DFT results

With PBEsol on HSE06 geometries, we obtain for a substitutional copper impurity at the silicon site in 4H-SiC (4H polytype, charge -2, spin 1/2, on the hexagonal site of Si, about Cs symmetry, nucleus: Cu with 4 C at 2.01 to 2.05 Å, part of the defect and with the most spin) (remark: not checked against measurements) a copper-63 quadrupolar coupling constant of 57.3 MHz.
Calculations on a pair made of a substitutional copper impurity at the zinc site and an oxygen vacancy in wurtzite ZnO (charge +2, spin 1/2, about Cs symmetry, nucleus: Cu with 3 O at 1.85 to 1.89 Å, part of the defect and with the most spin) with DD-PBE0 on HSE06 geometries (remark: not checked against measurements) yield a copper-63 quadrupolar coupling constant of 40.0 MHz.
With r²SCAN on HSE06 geometries, we obtain for interstitial copper in corundum (Al2O3) (charge +3, spin 1, about S6 symmetry, nucleus: Cu with 6 O at 1.92 Å, part of the defect and with the most spin) (remark: not checked against measurements) a copper-63 quadrupolar coupling constant of -0.97 MHz.
With PBEsol on HSE06 geometries, we obtain for a substitutional copper impurity at the titanium site in tetragonal TiSrO3 (space group I4/mcm) (charge -2, spin 1/2, about C1 symmetry, nucleus: Cu with 6 O at 1.98 to 2.11 Å, part of the defect and with the most spin) (remark: not checked against measurements; some of the distortion may be the host's own) a copper-63 quadrupolar coupling constant of -105 MHz.